Calculated properties

## Sb₂SeSTe [P2/m]
PBE+D3(BJ) results
average interlayer spacing: 9.491 Å

## TiMoN2 [P-3m1], (10-10) surface, 7.4 Å film
PBEsol results
density of states N(E) averaged over approximately EF ± 0.2 eV: 0.577 states/eV per atom

## Na₂Au [I4/mcm], (101)-oriented surface, 11.0 Å thick
LDA results
density of states N(E) averaged over approximately EF ± 0.2 eV: 0.309 states/eV per atom

## rock-salt YSe, (001)-oriented surface, 14.2 Å thick
r2SCAN results
calculated band gap Eg: 0.0 eV
experiment: bulk YSe (Fm-3m): band gap = 0 eV (a metal, no gap)